According to DFT (r2SCAN), the (11-20) ordered Ga0.5Al0.5P surface [P3m1] (5.8 Å slab) has a nearest-neighbor distance averaged over all atoms of 2.324 Å, a separation of the film's two opposite outermost atomic planes of 4.191 Å and a min. internuclear distance of 2.292 Å.

At the DFT (PBE) level, ordered Hf0.5Zr0.5 [P-6m2] (remark: doubtful: it includes the strain energy of another functional's geometry) shows an E_f of 0.01 eV per atom.

At the DFT (r2SCAN) level, the (010) AlAsIn2P2 surface [Cm] (8.2 Å slab) shows a nearest-neighbor distance averaged over all atoms of 2.425 Å, a separation of the film's two opposite outermost atomic planes of 6.855 Å and a min. internuclear distance of 2.316 Å.

According to MEAM (force field), the (110) CoMnNi2 surface [Pmmm] (7.9 Å slab) (remark: not the ground state) has a γ_surf of 1.59 J m-2.

At the PET-OMAD-S (machine-learned potential) level, CSi5 [I-4m2] shows a V/N of 16.3 A^3/atom.

At the hybrid DFT (HSE06) level, Ba2LaNbO6 [C2/m] shows a theoretical electronic band gap of 4.48 eV.

At the DFT (PBEsol) level, Pb replacing Al (site 3 of 3) in Al5BN6 [R3] (sublattice concentration 1/20) shows a total magnetic moment per cell of 0.924 μB and a maximum site-projected spin moment of 0.140 μB.

According to DFT-LDA, Ga substituting for Cu in CuO [P63mc] (25% Ga) (remark: doubtful) has an electronic DOS in a window of about ±0.4 eV centered on the Fermi energy of 0.672 states/eV per atom.